Calculated properties

| Compound | Symmetry | System | Functional | Substitution energy [eV] |
|---|---|---|---|---|
| AlAsIn<sub>3</sub>Sb<sub>3</sub> | P3m1 | substitutional Cd impurity at the Al site, 1 in 4 | PET-MAD-S 1.6 (machine-learned potential) | 0.15 |